formula	symmetry	case	method	share of Hf d at the bottom of a free layer's empty states [%]	share of S s at the bottom of a free layer's empty states [%]	share of S p at the bottom of a free layer's empty states [%]
1T-HfS2	P-3m1	orbitals: Hf S	r2SCAN+D3	73	3	19